DFT results

zinc monoxide [P63mc, no. 186], wurtzite structure, in tension along [10-10], other stresses relaxed | r2SCAN | shortest Zn-O distance (among the unstrained crystal's neighbours, at the highest stress) 2.01 Å | longest Zn-O distance (among the unstrained crystal's neighbours, at the highest stress) 2.03 Å